Calculated properties

1. Th2ReTc2Al (Cmcm): a calculation of the electrons' pair interaction (RPA screening on LDA's bands) screened Coulomb parameter N(EF)⟨W⟩_FS 0.35
2. ScTc2 (Fd-3m): a calculation of the electrons' pair interaction (RPA screening on LDA's bands) screened Coulomb parameter N(EF)⟨W⟩_FS 0.32
3. Al2FeLi (P4/mmm): a calculation of the electrons' pair interaction (RPA screening on LDA's bands) screened Coulomb parameter N(EF)⟨W⟩_FS 0.29